Q: What does r²SCAN+U+rVV10 give for BaHgMnBr4 (space group P21/m)?
A: The bulk interlayer spacing is 8.78 Å and the minimum interlayer atom–atom distance is 3.54 Å.

Task: estimate the PBE0 result for the V_Al–H_i pair in θ-aluminium oxide (remark: v_Al–H_i(-4) may not be converged).
Answer: (−4/−2) thermodynamic transition level above the valence band edge 6.69 eV